DFT results

According to DFT (PBEsol), the point defect As_{Ge} in germanium-I (in the q = +1 charge state) (remark: the host's gap nearly or wholly closes in this functional) has a k_stretch(As–Ge) for the 4 nearest Ge atoms of 5.2 eV/Å².